DFT results

Calculations on a 2D sheet of Ti$_{2}$CF$_{2}$ (P$\bar{3}$m1) (1-layer-thick film) with rVV10 yield a cleavage energy of 0.40 J/m2.